vacancy-compensated Sc-doped Hf$_{0.5}$Zr$_{0.5}$O$_{2}$ (monoclinic, P21/c) with 6.25% Sc on cation sites and 1.56% vacancies on O sites (in-plane cell vectors of the polar phase's (111) plane scaled by 0% biaxial strain, own orientation of lowest energy, one special quasi-random Hf$_{15}$Zr$_{15}$Sc$_{2}$O$_{63}$ cell) was studied in r2SCAN+rVV10 (remark: the monoclinic phase is strongly distorted), where its effective coordination number of Sc equals 5.7, its mean bond length of Sc equals 2.122 Å, its effective coordination number of Hf equals 6.2, its mean bond length of Hf equals 2.113 Å, its effective coordination number of Zr equals 6.2 and its mean bond length of Zr equals 2.131 Å.
antipolar orthorhombic (Pbca) ZrO2 with Sc on 6.25% of the cation sites and F on 3.12% of the anion sites (stress-free, one quasi-random Zr30Sc2O62F2 cell) was studied in r2SCAN+rVV10, where its effective coordination number of Sc equals 7.0, its mean bond length of Sc equals 2.154 Å, its effective coordination number of Zr equals 6.8, its mean bond length of Zr equals 2.148 Å, its effective coordination number of O equals 3.5 and its mean bond length of O equals 2.145 Å.
Within r2SCAN+rVV10, tetragonal (P42/nmc) Hf0.5Zr0.5O2 with Sc on 12.5% of the cation sites and compensating vacancies on 3.12% of the O sites (clamped to the polar phase's (111) plane at 0% biaxial strain, in its own lowest orientation, one quasi-random Hf14Zr14Sc4O62 cell) is found to have an effective coordination number of Sc of 6.3, a mean bond length of Sc of 2.147 Å, an effective coordination number of Hf of 6.8, a mean bond length of Hf of 2.144 Å, an effective coordination number of Zr of 6.7 and a mean bond length of Zr of 2.156 Å.
Within r2SCAN+rVV10, polar orthorhombic (Pca21) Hf$_{0.5}$Zr$_{0.5}$O$_{2}$ with Sc on 12.5% of the cation sites and compensating vacancies on 3.12% of the O sites (0 GPa, Hf$_{14}$Zr$_{14}$Sc$_{4}$O$_{62}$ quasirandom supercell, single configuration) is found to have an effective coordination number of Sc of 6.2, a mean bond length of Sc of 2.135 Å, an effective coordination number of Hf of 6.6, a mean bond length of Hf of 2.126 Å, an effective coordination number of Zr of 6.5 and a mean bond length of Zr of 2.138 Å.
m-phase ZrO$_{2}$ (P21/c), Sc dopant at 6.25% of cation sites, O vacancies at 1.56% (charge-compensating) and 3.12% (uncompensated) of O sites (0 GPa, Zr$_{30}$Sc$_{2}$O$_{61}$ quasirandom supercell, single configuration) was studied in r2SCAN+rVV10, where its effective coordination number of Sc equals 6.3, its mean bond length of Sc equals 2.128 Å, its effective coordination number of Zr equals 6.4, its mean bond length of Zr equals 2.137 Å, its effective coordination number of O equals 3.4 and its mean bond length of O equals 2.137 Å.
Within r2SCAN+rVV10, co-substituted orthorhombic HfO$_{2}$ (space group Pbcn, No. 60) with 3.12% Sc occupancy of the cation sites and 1.56% F occupancy of the anion sites (0 GPa, Hf$_{31}$ScO$_{63}$F quasirandom supercell, single configuration) is found to have an effective coordination number of Sc of 5.9, a mean bond length of Sc of 2.092 Å, an effective coordination number of Hf of 5.8, a mean bond length of Hf of 2.080 Å, an effective coordination number of O of 2.9 and a mean bond length of O of 2.079 Å.
polar orthorhombic (Pca21) Hf$_{0.5}$Zr$_{0.5}$O$_{2}$ with Sc on 12.5% of the cation sites and Ta on 12.5% of the cation sites (0 GPa, Hf$_{12}$Zr$_{12}$Sc$_{4}$Ta$_{4}$O$_{64}$ quasirandom supercell, single configuration) was studied in r2SCAN+rVV10, where its effective coordination number of Sc equals 6.6, its mean bond length of Sc equals 2.153 Å, its effective coordination number of Hf equals 6.7, its mean bond length of Hf equals 2.129 Å, its effective coordination number of Zr equals 6.7 and its mean bond length of Zr equals 2.140 Å.
Within r2SCAN+rVV10, wurtzite-structure GaN with 66.7% of its cation sites occupied by Sc (0 GPa, Sc$_{32}$Ga$_{16}$N$_{48}$ quasirandom supercell, single configuration) is found to have an effective coordination number of Sc of 4.6, a mean bond length of Sc of 2.139 Å, an effective coordination number of Ga of 4.0, a mean bond length of Ga of 1.990 Å, an effective coordination number of N of 4.2 and a mean bond length of N of 2.082 Å.